Computed values

monoclinic ZnAu₃Ag₄ [C2/m] | r2SCAN | maximum ρλ over the transport axes: 11.8 ×10⁻¹⁶ Ω m²
monoclinic W₂YLaC₃ [Cm] | r2SCAN | maximum ρλ over the transport axes: 42.4 ×10⁻¹⁶ Ω m²
rhombohedral PtTi₃C [R3̄c] | r2SCAN | maximum ρλ over the transport axes: 30.2 ×10⁻¹⁶ Ω m²
orthorhombic La₃SbTe₂ [Immm] | r²SCAN+rVV10 | maximum ρλ over the transport axes: 19.7 ×10⁻¹⁶ Ω m²
monoclinic GaAgAu₂ [P2₁/c] | r2SCAN | maximum ρλ over the transport axes: 15.5 ×10⁻¹⁶ Ω m²
orthorhombic Bi₄In₄Sr₃ [Immm] | r²SCAN+rVV10 | maximum ρλ over the transport axes: 57.7 ×10⁻¹⁶ Ω m²
tetragonal Co₂Ge [P4/nmm] | r2SCAN | maximum ρλ over the transport axes: 16.1 ×10⁻¹⁶ Ω m² | spin polarization P of the electric current: 69 %
NiIr3 [Imm2] | r2SCAN | maximum ρλ over the transport axes: 9.24 ×10⁻¹⁶ Ω m² | spin polarization P of the electric current: 3 %
tetragonal Al₂Hf [I4₁/amd] | r2SCAN | maximum ρλ over the transport axes: 37.7 ×10⁻¹⁶ Ω m²
Mo5Rh6Pd [Immm] | r2SCAN | maximum ρλ over the transport axes: 21.2 ×10⁻¹⁶ Ω m²
orthorhombic AlCu₂Pt₅ [Pbam] | r2SCAN | maximum ρλ over the transport axes: 17.1 ×10⁻¹⁶ Ω m²
tetragonal FeHoSi [P4/nmm] | r2SCAN | maximum ρλ over the transport axes: 60.8 ×10⁻¹⁶ Ω m² | spin polarization P of the electric current: 50 %
orthorhombic In₅TaTi₆ [Cmmm] | r2SCAN | maximum ρλ over the transport axes: 76.0 ×10⁻¹⁶ Ω m²
orthorhombic AlBaSi [Pnma] | r2SCAN | maximum ρλ over the transport axes: 93.5 ×10⁻¹⁶ Ω m²
tetragonal Sn₃GaSc₂ [I4₁/amd] | r2SCAN | maximum ρλ over the transport axes: 37.7 ×10⁻¹⁶ Ω m²
tetragonal Nb₅S₂ [I4/mmm] | r²SCAN+rVV10 | maximum ρλ over the transport axes: 27.9 ×10⁻¹⁶ Ω m²
VPdPt [Imm2] | r2SCAN | maximum ρλ over the transport axes: 20.5 ×10⁻¹⁶ Ω m²
monoclinic La₆As₂PS₃ [C2/m] | r²SCAN+rVV10 | maximum ρλ over the transport axes: 23.8 ×10⁻¹⁶ Ω m²
monoclinic Zn₂Sr₂Ge [C2/m] | r2SCAN | maximum ρλ over the transport axes: 62.6 ×10⁻¹⁶ Ω m²
hexagonal Fe₃Zr₂Ge [P6₃/mmc] | r2SCAN | maximum ρλ over the transport axes: 27.4 ×10⁻¹⁶ Ω m² | spin polarization P of the electric current: 14 %
Ba4IrAu [I4/mcm] | r2SCAN | maximum ρλ over the transport axes: 39.7 ×10⁻¹⁶ Ω m²
rhombohedral GaMg₃Sr₂ [R3̄m] | r2SCAN | maximum ρλ over the transport axes: 16.8 ×10⁻¹⁶ Ω m²
Y2NbIr4Ge3 [P-4m2] | r2SCAN | maximum ρλ over the transport axes: 58.0 ×10⁻¹⁶ Ω m²
Mg3Ag3Ga8 [Immm] | r2SCAN | maximum ρλ over the transport axes: 24.0 ×10⁻¹⁶ Ω m²
tetragonal RuFeYGe₂ [I4̄m2] | r2SCAN | maximum ρλ over the transport axes: 25.4 ×10⁻¹⁶ Ω m²
orthorhombic BiGaSc₄N [Cmcm] | r2SCAN | maximum ρλ over the transport axes: 45.0 ×10⁻¹⁶ Ω m² | spin polarization P of the electric current: 19 %
tetragonal AlTi₅Sb₂ [I4/mcm] | r2SCAN | maximum ρλ over the transport axes: 37.0 ×10⁻¹⁶ Ω m²
trigonal Nb₁₀Ge₆B [P3̄1m] | r2SCAN | maximum ρλ over the transport axes: 22.8 ×10⁻¹⁶ Ω m²
Rh8Zn5B4 [Cmmm] | r2SCAN | maximum ρλ over the transport axes: 36.0 ×10⁻¹⁶ Ω m²
tetragonal Ir₂Ce₃B₂N₃ [I4/mmm] | r2SCAN | maximum ρλ over the transport axes: 54.6 ×10⁻¹⁶ Ω m² | spin polarization P of the electric current: -45 %
YSc2SnB [P4/mmm] | r2SCAN | maximum ρλ over the transport axes: 87.8 ×10⁻¹⁶ Ω m²
β-FeTiH [Pmma] | r2SCAN | maximum ρλ over the transport axes: 15.8 ×10⁻¹⁶ Ω m² | spin polarization P of the electric current: 66 %